[r2SCAN+rVV10] Mo (110) (Im-3m) covered by CaF2 (110) (Fm-3m) (remark: an idealized interface; this method failed its lab check): inverse interface capacitance with frozen ions = 0.2 m²/F, added equivalent oxide thickness with frozen ions = 0.1 Å
[r2SCAN] Sc3Si5/Ge (110): interface energy = 0.09 J/m²
[r2SCAN+rVV10] Ir (111) on a zinc blende-structured SiC (110) substrate (remark: this method failed its lab check): work of separation = 3.69 J/m², work of adhesion (at most twice the metal's surface energy) = 3.69 J/m², contact angle = 74 degrees
[r2SCAN+rVV10] Pnma ZrGe(110) on I-42d MgGeAs2(110) (remark: this method failed a lab check: work of separation): work of separation = 1.50 J/m²